First-principles data

crystal & space group & method & net magnetization [Bohr magnetons per atom] \\
\hline
YRuSi & Pnma & r²SCAN & 0.00 \\
VEu2I6 & R-3, no. 148 & GGA-PBE & 1.89 \\